DFT results

The recoil ejection of SiCl3 from the surface of HCl-modified H-Si(111) (originally one H on each top Si, 5.2 HCl/nm² added) (SiCl3 recoiling as a unit along the outward normal, bound to the surface by 1 Si–Si bond, its Si initially 1.72 Å below the uppermost atom, 1.15 nm² supercell at 0 K) was studied in r²SCAN molecular dynamics (remark: not checked against measurements), where its estimated final outward KE of escaped SiCl3(SiH2) following a recoil of 6.102 eV equals 0.24 eV.